Q: What does DFT-r2SCAN give for the NiAs-type SnAu(11-22) surface?
A: The work function is 4.43 eV.

Q: What does DFT-r2SCAN give for Rb2Sn2Te3 (I213)?
A: The volume is 49.7 Å³/atom.

Q: What does DFT-r2SCAN give for the (10-11) surface of Sc3Os3BeGe2 (P-62m)?
A: The surface energy is 2.11 J/m2.

Q: What does DFT-r2SCAN give for rock-salt zirconium monoarsenide?
A: The logarithmic mean energy of the phonons that couple in r2SCAN is 12.5 meV, the London penetration depth without defects in r2SCAN is 45 nm, the coherence length without defects in r2SCAN is 72 nm, the spread of the superconducting gap over the Fermi surface in r2SCAN is 68 %, the product of λ and the phonons' mean square energy in r2SCAN is 196 meV² and the depairing current density without defects is 70 MA/cm².

Task: estimate the r2SCAN+rVV10 result for the (010) surface of Ba3Ir (Cmcm).
Answer: work function 2.66 eV

Q: What does r2SCAN's bands fitted to HSE06's (with spin-orbit coupling) give for Sc2O2Se (I4/mmm) (temperature: 600, bands: hse06, doping: 21)?
A: The band gap of the bands used, in HSE06 with spin-orbit coupling, negative for an overlap is 1.91 eV.

Q: What does r2SCAN+rVV10 give for ScGeTe (P4/nmm)?
A: The theoretical band gap is 0.00 eV.

Q: What does r2SCAN with the coupling to phonons give for NiTc3Sc2 (R-3m) (spin-orbit: if heavy)?
A: The Sommerfeld coefficient γ in r2SCAN, with any correction for spin-orbit coupling is 17.07 mJ/(mol K²).

Q: What does Boltzmann equation in r2SCAN+U give for Cr4MnCoO8 (F-43m) (temperature: 300) (remark: without scattering by spins)?
A: The mean lattice thermal conductivity in r2SCAN+U at 300 K is 39.5 W/(m K), the lattice thermal conductivity in its worst direction at 300 K by the Boltzmann equation in r2SCAN+U is 39.50 W/(m K) and the ratio of the best direction's lattice thermal conductivity to the worst's at 300 K by the Boltzmann equation in r2SCAN+U is 1.00.

Task: estimate the r2SCAN+rVV10 result for the AgBa2P(211) surface (Fm-3m).
Answer: surface energy 0.65 J/m2

Q: What does r2SCAN+rVV10 give for InNaTe2 (I4/mcm)?
A: The magnetic moment is 0.00 μB/atom.

Q: What does HSE06, with r2SCAN's spin-orbit correction give for YLaCS (R3m) (wavelength: 850, thickness: 600, diameter: 5, bias: 1.2, gap: HSE06, bands: hse06)?
A: The theoretical band gap in the photodiode is 0.72 eV.

Task: estimate the DFT-r2SCAN result for IrHg3O6 (R-3).
Answer: bulk modulus 56 GPa

Task: estimate the r2SCAN+rVV10 result for Sb(BO3)(TeO3) (P3).
Answer: magnetic moment 0.00 μB/atom

Task: estimate the DFT-HSE06 result for IrCoSb6 (Pn-3).
Answer: theoretical band gap 0.44 eV

Task: estimate the DFT-r2SCAN result for SrBrCl (Pnma).
Answer: magnetic moment 0.00 μB/atom

Q: What does DFT-HSE06 give for Sc4Ga4Ti7GeNb4Sb4O48 (Cm)?
A: The theoretical least direct gap is 3.99 eV.

Q: What does DFT-r2SCAN give for the SnAlSbO6(11-20) surface (P312)?
A: The surface energy is 1.58 J/m2.

Q: What does DFT-r2SCAN give for Al2SnO5 (C2/c)?
A: The density is 5.25 g/cm³, the energy above competing phases is 62 meV/atom and the cohesive energy is 5.77 eV/atom.

Task: estimate the DFT-r2SCAN result for AlHf2Si2 (Immm).
Answer: magnetic moment 0.00 μB/atom

Task: estimate the DFT-r2SCAN result for Bi3Au3La3As (R3c) (temperature: 300).
Answer: lattice thermal conductivity along c at 300 K by the Boltzmann equation in r2SCAN 1.14 W/(m K)

Q: What does DFT-r2SCAN give for Ir2TiB2 (C2/m) (no spin)?
A: The formation energy is -0.54 eV/atom.

Task: estimate the DFT (LDA) result for GaIn2Mg5 (I4/mcm).
Answer: density 4.17 g/cm³, energy above competing phases 38 meV/atom and states at Fermi level 0.43 per eV per atom

Q: What does DFT-r2SCAN give for Ni2CoHf2MgSb3 (Pnma)?
A: The shear modulus is 44 GPa and the Young's modulus is 116 GPa.

Task: estimate the a fit to the RPA's screening (on r2SCAN's bands) result for RhAlO3 (P63/mmc).
Answer: inverse range of the screening 1.47 Å⁻¹

Q: What does r2SCAN+rVV10 give for Nb3TeBr4Cl3 (P3m1)?
A: The bulk modulus is 25 GPa.

Task: estimate the r2SCAN+D4 result for SeOClF (Pca21).
Answer: volume 20.3 Å³/atom

Task: estimate the strained cells' stresses (r2SCAN) result for Ga3In4N7 (P31) (temperature: 600, bands: hse06, carriers: holes, doping: 19).
Answer: longitudinal modulus, as AMSET was given it 259 GPa

Task: estimate the DFT-r2SCAN result for KSbP2S6 (P21).
Answer: magnetic moment 0.00 μB/atom

Task: estimate the Boltzmann equation in r2SCAN+U result for Mn2ZnCdO4 (I-4) (temperature: 300, grain: 50).
Answer: mean width of the phonons, as a share of their frequency, at 300 K by the Boltzmann equation in r2SCAN+U 1.12 % and share of the lattice thermal conductivity that is tunnelling between modes at 300 K by the Boltzmann equation in r2SCAN+U 1.99 %

Task: estimate the DFT-r2SCAN result for CuNdSb2 (P4/nmm).
Answer: formation energy -0.77 eV/atom

Task: estimate the DFT-r2SCAN result for the IrV6Si(201) surface (P-4m2).
Answer: surface energy 3.00 J/m2